1. a-InGaZnO (In:Ga:Zn = 5:1:3), 96 O atoms, no defects, quench #5: HSE06 on r2SCAN geometries (remark: such values missed their lab check; a learned potential made the glass) mean size of the quadrupole coupling C_Q of ¹⁷O (over all) 3.14 MHz, mean size of the quadrupole coupling C_Q of ¹⁷O (over the 29 bonded to 3 metals) 4.63 MHz, mean size of the quadrupole coupling C_Q of ¹⁷O (over the 66 bonded to 4 metals) 2.51 MHz